r²SCAN run on dravite (NaMg₃Al₆Si₆O₁₈(BO₃)₃(OH)₄) finished: frequency of the strongest IR mode = 976 cm^-1, infrared intensity IIR of the strongest IR-active phonon = 4882 km/mol, total infrared intensity = 39198 km/mol, highest polar longitudinal optical phonon frequency = 3952 cm^-1